Calculations on TaTi3Si4 (space group Cmc2_1) with DFT-PBEsol yield a formation energy per atom of -0.78 eV per atom.

With DFT (LDA), we obtain for Y8Si3Ge5O28 (space group P1) (remark: doubtful: it includes the strain energy of another functional's geometry) a formation energy per atom of -3.20 eV per atom.

Calculations on NiPt5Al2 (space group I4/mmm) with PET-OMat-S (machine-learned potential) yield a formation energy per atom of -0.67 eV per atom.

Calculations on LaCN2F (space group P21/m) with AM05 yield a formation energy per atom of -1.83 eV per atom.

Calculations on Nb8Ir (space group Fmmm) with DFT (LDA) (remark: doubtful: it includes the strain energy of another functional's geometry) yield a formation energy per atom of -0.17 eV per atom.

With rVV10, we obtain for SrMgLaIn (space group P4mm) (remark: doubtful: it includes the strain energy of another functional's geometry) a formation energy per atom of -0.27 eV per atom.

Calculations on HfCu4Zn4 (space group I4/mmm) with r²SCAN+SOC (remark: doubtful: it includes the strain energy of another functional's geometry) yield a formation energy per atom of -0.07 eV per atom.

With DFT-HSE06, we obtain for PtSe (space group P4_2/m) a formation energy per atom of -0.51 eV per atom.